Simulation summary

Ruthenium on the rhodium site in RhIrAl4 (P4/mmm, #123) (1 out of 4) was studied in MACE-MPA-0 (machine-learned potential), where its substitution energy equals 0.4 eV.
Tungsten on the scandium site (8-fold site) in Sc4Pt3Ag (R-3m, #166) (1 out of 16) was studied in HSE06, where its substitution energy equals 3.7 eV.
Na substituting for Nb in wolframite-type ScNbO4 (P2/c) (1 in 4) was studied in MACE-MPA-0 (machine-learned potential), where its substitution energy equals 11.6 eV.
Within PET-OMat-S (machine-learned potential), tungsten on the niobium site in CaNb2Ru3 (P4/mmm, #123) (1 out of 8) is found to have a substitution energy of 0.9 eV.